When the gas-phase dissociative electron attachment e⁻ + Hhfac → CF3C(O)CHC(CF2)OH + F⁻ (parent molecule: hexafluoroacetylacetone (enol)) is calculated with ωB97M-V//ωB97X-D3(BJ) (remark: not checked against measurements), the thermochemical threshold energy at 0 K is 1.48 eV. When dissociative electron ionisation of an isolated AsF2Br molecule into AsF2⁺, atomic bromine and 2 outgoing electrons is calculated with PBE0-D3(BJ)//ωB97X-D3(BJ) (remark: not checked against measurements), the thermochemical threshold energy at 0 K is 12.04 eV. When neutral loss of C2H4 on electron ionization of gaseous AlF3(C2H4) (products: AlF3⁺ + C2H4 + 2 e⁻) is calculated with ωB97M-V//ωB97X-D3(BJ) (remark: not checked against measurements), the thermochemical threshold energy at 0 K is 14.87 eV. When Cl⁻ formation from gaseous SiClI2 by electron-induced ion-pair dissociation, leaving SiI2⁺ is calculated with CCSD(T)//ωB97X-D3(BJ) (remark: not checked against measurements), the thermochemical threshold energy at 0 K is 8.04 eV. When the gas-phase dissociative ionization e⁻ + AsOBr2 → AsBr2⁺ + O + 2 e⁻ is calculated with r2SCAN-D4//ωB97X-D3(BJ) (remark: not checked against measurements), the thermochemical threshold energy at 0 K is 11.96 eV. When the gas-phase dissociative electron attachment e⁻ + CuClBr → CuBr + Cl⁻ is calculated with ωB97M-V//ωB97X-D3(BJ) (remark: not checked against measurements; the double hybrid and the other functionals disagree), the thermochemical threshold energy at 0 K is -1.06 eV. We ran B2GP-PLYP-D3(BJ)//ωB97X-D3(BJ) on ion-pair dissociation of gaseous TeS into Te⁺ and S⁻ by electron impact (remark: not checked against measurements) and found that its thermochemical threshold energy at 0 K is 10.11 eV. We ran PBE0-D3(BJ)//ωB97X-D3(BJ) on the gas-phase ion-pair formation e⁻ + Rh(CO)(CNMe) → Rh(CO)⁺ + CNMe⁻ (as loosely held pieces) + e⁻ (CNMe: methyl isocyanide) (remark: not checked against measurements) and found that its thermochemical threshold energy at 0 K is 9.98 eV. When the gas-phase dissociative ionization e⁻ + MoO2(OMe)2 → MoO(OMe)2 + O⁺ + 2 e⁻ is calculated with CCSD(T)//ωB97X-D3(BJ) (remark: not checked against measurements; some of this molecule's thresholds have a large triples correction; a ground state's spin is unsure), the thermochemical threshold energy at 0 K is 20.11 eV. We ran B2GP-PLYP-D3(BJ)//ωB97X-D3(BJ) on the gas-phase ion-pair formation e⁻ + tBuCHO → CH3C(CH2)(CH3)CHO⁺ (rearranged) + H⁻ + e⁻ (parent molecule: 2,2-dimethylpropanal) (remark: not checked against measurements) and found that its thermochemical threshold energy at 0 K is 10.45 eV. We ran ωB97M-V//ωB97X-D3(BJ) on dissociative electron capture by gaseous GeH2(OH)2 to give GeH(OH)2 + H⁻ (remark: not checked against measurements) and found that its thermochemical threshold energy at 0 K is 2.70 eV. When dissociative electron ionisation of an isolated CuCl(N2) molecule into Cu(N2)⁺, atomic chlorine and 2 outgoing electrons is calculated with ωB97M-V//ωB97X-D3(BJ) (remark: not checked against measurements), the thermochemical threshold energy at 0 K is 11.43 eV. We ran r2SCAN-D4//ωB97X-D3(BJ) on dissociative electron ionisation of an isolated IrOCl4 molecule into IrOCl3⁺, atomic chlorine and 2 outgoing electrons (remark: not checked against measurements) and found that its thermochemical threshold energy at 0 K is 11.33 eV. We ran ωB97M-V//ωB97X-D3(BJ) on the gas-phase dissociative ionization e⁻ + Ni(CO)3(SMe2) → Ni(CO)2(SMe2)⁺ + CO + 2 e⁻ (remark: not checked against measurements; far from the other functionals; the double hybrid and the other functionals disagree) and found that its thermochemical threshold energy at 0 K is 7.49 eV. When electron-attachment-induced ligand dissociation of gaseous GaBr3(thf) into GaBr3⁻ and THF (thf: tetrahydrofuran) is calculated with B2GP-PLYP-D3(BJ)//ωB97X-D3(BJ) (remark: not checked against measurements), the thermochemical threshold energy at 0 K is -0.75 eV. When the gas-phase DEA pathway of B(GeH3)Cl2 with BCl2⁻ as the ionic fragment and GeH3 as the neutral fragment is calculated with r2SCAN-D4//ωB97X-D3(BJ) (remark: not checked against measurements), the thermochemical threshold energy at 0 K is 2.12 eV. We ran B2GP-PLYP-D3(BJ)//ωB97X-D3(BJ) on the gas-phase dissociative ionization e⁻ + AlMe(NCO) → Al(NCO)⁺ + CH3 + 2 e⁻ (remark: not checked against measurements) and found that its thermochemical threshold energy at 0 K is 10.51 eV. We ran B2GP-PLYP-D3(BJ)//ωB97X-D3(BJ) on the gas-phase dissociative electron attachment e⁻ + BEtCl2 → BCl2 + C2H5⁻ (remark: not checked against measurements) and found that its thermochemical threshold energy at 0 K is 4.65 eV. We ran CCSD(T)//ωB97X-D3(BJ) on dissociative electron ionisation of an isolated AlHI2 molecule into AlI2⁺, atomic hydrogen and 2 outgoing electrons (remark: not checked against measurements) and found that its thermochemical threshold energy at 0 K is 10.56 eV. When F⁻ formation from gaseous NbO2F by electron-induced ion-pair dissociation, leaving NbO2⁺ is calculated with CCSD(T)//ωB97X-D3(BJ) (remark: not checked against measurements; some of this molecule's thresholds have a large triples correction), the thermochemical threshold energy at 0 K is 10.48 eV. We ran PBE0-D3(BJ)//ωB97X-D3(BJ) on the gas-phase dissociative ionization e⁻ + IrMe → Ir + CH3⁺ + 2 e⁻ (remark: not checked against measurements) and found that its thermochemical threshold energy at 0 K is 12.76 eV. We ran PBE0-D3(BJ)//ωB97X-D3(BJ) on the gas-phase ion-pair formation e⁻ + SeCl(NMe2) → Se(NMe2)⁺ + Cl⁻ + e⁻ (remark: not checked against measurements) and found that its thermochemical threshold energy at 0 K is 6.85 eV. When the gas-phase dissociative ionization e⁻ + Ge(NHMe)(NEtMe) → Ge(NEtMe)⁺ + NHMe + 2 e⁻ is calculated with PBE0-D3(BJ)//ωB97X-D3(BJ) (remark: not checked against measurements), the thermochemical threshold energy at 0 K is 9.44 eV. We ran PBE0-D3(BJ)//ωB97X-D3(BJ) on the reaction Ga(PH3)(g) + e⁻ → Ga⁻(g) + PH3⁺(g) + e⁻ (remark: not checked against measurements; an atom's spin-orbit lowering may be too small) and found that its thermochemical threshold energy at 0 K is 9.72 eV. We ran r2SCAN-D4//ωB97X-D3(BJ) on the gas-phase dissociative electron attachment e⁻ + PtS2 → PtS + S⁻ (remark: not checked against measurements) and found that its thermochemical threshold energy at 0 K is 1.69 eV. When the gas-phase dissociative electron attachment e⁻ + RhOF → RhO⁻ + F is calculated with ωB97M-V//ωB97X-D3(BJ) (remark: not checked against measurements; unsure, as CCSD(T) disagrees), the thermochemical threshold energy at 0 K is 2.92 eV. We ran ωB97M-V//ωB97X-D3(BJ) on the gas-phase dissociative electron attachment e⁻ + Fe(CO)2 → Fe(CO)⁻ + CO (remark: not checked against measurements; spin-contaminated) and found that its thermochemical threshold energy at 0 K is 0.48 eV. We ran r2SCAN-D4//ωB97X-D3(BJ) on the gas-phase dissociative ionization e⁻ + Mg(iPr)Cl → MgCl + iPr⁺ + 2 e⁻ (remark: not checked against measurements) and found that its thermochemical threshold energy at 0 K is 9.26 eV. When O⁻ formation from gaseous ReO2F3 by electron-induced ion-pair dissociation, leaving ReOF3⁺ is calculated with B2GP-PLYP-D3(BJ)//ωB97X-D3(BJ) (remark: not checked against measurements), the thermochemical threshold energy at 0 K is 14.20 eV. We ran ωB97M-V//ωB97X-D3(BJ) on neutral loss of NH on electron ionization of gaseous HN3 (products: N2⁺ + NH + 2 e⁻) (parent molecule: hydrazoic acid) (remark: unsure, as CCSD(T) disagrees) and found that its thermochemical threshold energy at 0 K is 16.57 eV. When the gas-phase dissociative electron attachment e⁻ + SeH(OEt) → Se(OEt)⁻ + H is calculated with B2GP-PLYP-D3(BJ)//ωB97X-D3(BJ) (remark: not checked against measurements), the thermochemical threshold energy at 0 K is 1.08 eV. We ran CCSD(T)//ωB97X-D3(BJ) on the SnI2⁺ (rearranged) + O + 2e⁻ channel in the electron ionization of gas-phase SnOI2 (remark: not checked against measurements) and found that its thermochemical threshold energy at 0 K is 11.43 eV.